DFT results

* La2LuScO6 (P-6m2): HSE06 calculated band gap 4.88 eV
* Ru2AsS (Pmm2), at 5 GPa: PBEsol calculated band gap 0.00 eV